Calculated properties

α-silicon nitride, substitutional Se on the Si site (SeSi) (site 1 of 2), 1 in 12; SCAN (remark: doubtful: it includes the strain energy of another functional's geometry); substitutional energy: 8.28 eV
AlCu5Ni2Pt2 (space group C2), substitutional Au on the Cu site (AuCu) (next to 2 Al, 6 Cu, 2 Ni and 2 Pt), 1 in 15; DFT-PBEsol; substitutional energy: 0.17 eV
InHf6N (space group R-3), substitutional As on the N site (AsN), 1 in 4; DFT-PBEsol; substitutional energy: 3.82 eV
zirconium monosulfide (ZrS) (space group P4/nmm), substitutional Na on the Zr site (NaZr), 1 in 16; DFT (r2SCAN); substitutional energy: 0.08 eV
YPtP (space group P-6m2), Sc substituting for Y, 1 in 12; r2SCAN+rVV10 (remark: doubtful: it includes the strain energy of another functional's geometry); substitutional energy: 0.68 eV
NiCa4 (space group R-3m), substitutional Cu on the Ni site (CuNi), 1 in 7; BEEF-vdW (remark: doubtful: it includes the strain energy of another functional's geometry); substitutional energy: 0.12 eV
ZnCd5S2Te4 (space group P1), substitutional I on the Te site (ITe) (site 3 of 4), 1 in 8; optB88-vdW (remark: doubtful: it includes the strain energy of another functional's geometry); substitutional energy: 0.19 eV
Ga4P3As (space group R3m), Cd substituting for Ga (site 6 of 8), 1 in 24; DFT (LDA) (remark: doubtful: it includes the strain energy of another functional's geometry); substitutional energy: 1.51 eV